Computed values

We ran PBEsol on the neutral point defect Se_Te in Ge₄S₂SeTe (space group No. 160) (32-site supercell, all Δμ = 0 relative to the elemental phases) (remark: doubtful: it relaxed to a cell whose proportions differ from the given one's by over 8%) and found that its defect formation energy is -0.38 eV.
We ran SOGGA11 on a neutral Ba interstitial in Ba3CaTe4 (space group P2/c) (32-atom cell, from the pure elements) (remark: doubtful: it includes the strain energy of another functional's geometry) and found that its defect formation energy is 1.35 eV.
When the neutral point defect Ptᵢ in Y₃Pt₁₂Ga (space group No. 123) (32-site supercell, all Δμ = 0 relative to the elemental phases) is calculated with r2SCAN, the defect formation energy is 3.45 eV.
When the neutral point defect Ag_Pt in MgPtPdAg (space group No. 47) (32-site supercell, all Δμ = 0 relative to the elemental phases) is calculated with rev-vdW-DF2 (remark: doubtful: it includes the strain energy of another functional's geometry), the defect formation energy is 0.31 eV.
We ran BEEF-vdW on the neutral point defect Fᵢ in Rb₂LiAlH₆ (space group No. 164) (60-site supercell, all Δμ = 0 relative to the elemental phases) (remark: doubtful: it includes the strain energy of another functional's geometry) and found that its defect formation energy is -3.18 eV.
We ran PBEsol on a neutral Ni vacancy (site 2 of 3) in IrNi5 (space group C2/m) (36-atom cell, Ir-rich) and found that its defect formation energy is 1.70 eV.
When a neutral Si vacancy in MoSiC2 (space group R3m) (28-atom cell, from the pure elements) is calculated with PBEsol, the defect formation energy is 4.00 eV.
When the neutral point defect Asᵢ in InGaAsSb (space group No. 25) (24-site supercell, all Δμ = 0 relative to the elemental phases) is calculated with r2SCAN+D3(BJ)-ATM, the defect formation energy is 2.65 eV.
When a neutral Sn vacancy in Y2AgSn (space group P4/mmm) (32-atom cell, from the pure elements) is calculated with MACE-MPA-0 (machine-learned potential), the defect formation energy is 2.09 eV.
When the neutral point defect Ru_Ti in K₂TiRuO₆ (space group No. 225) (40-site supercell, all Δμ = 0 relative to the elemental phases) is calculated with PBEsol, the defect formation energy is 6.24 eV.
We ran r2SCAN+SOC on a neutral In-on-Rb antisite in RbIn4 (space group I4/mmm) (25-atom cell, In-rich) (remark: doubtful: it includes the strain energy of another functional's geometry) and found that its defect formation energy is 0.32 eV.
We ran HSE06 on the neutral point defect V_Zn (site 2 of 3) in Ba₂Pt₃PdZn₄ (space group No. 115) (30-site supercell, all Δμ = 0 relative to the elemental phases) (remark: doubtful: it includes the strain energy of another functional's geometry) and found that its defect formation energy is 1.39 eV.